Calculated properties

Q: What does AFQMC give for orthorhombic GaB₂As₃ [Imm2, orthorhombic]?
A: The cohesive energy is 4.088 eV per atom.